First-principles data

hexagonal close-packed Ta
functional: AM05
N(E) within ~0.2 eV of E$_{F}$: 1.248 states/eV per atom
energy relative to the body-centred cubic (bcc) structure: 295.3 meV/atom

monoclinic SiGe$_{3}$S$_{8}$ (C2)
functional: PBE
enthalpy of formation: -0.3 eV atom⁻¹

monoclinic WZr$_{2}$SnSe$_{8}$ (tungsten zirconium tin selenide) (Pm), under 4 GPa
functional: rev-vdW-DF2
N(E) within ~0.4 eV of E$_{F}$: 0.338 states/eV per atom

tetragonal WMoO$_{6}$ (tungsten molybdenum oxide) (P4/mmm), under 15 GPa
functional: PBE
calculated electronic band gap: 0.0 eV

wurtzite SiGe (P63mc)
functional: PBEsol
remark: doubtful
average electron effective mass: 0.27 m0

Ga5AlP6 (P3m1)
functional: r²SCAN+rVV10
average electron effective mass: 0.32 m0

monoclinic Ga$_{2}$Al$_{2}$GeO$_{8}$ (Cm), ε_[001] = -1%, uniaxial
functional: PBEsol
longest O–X distance (X = first-shell neighbor): 2.049 Å
average lateral strain: 0.361 %

Nd2SbO2 (I4/mmm), +1% biaxial strain in the (110) plane
functional: PBE
remark: doubtful: the cell may not be fully relaxed
half-trace of the in-plane stress tensor (compression negative): 0.912 GPa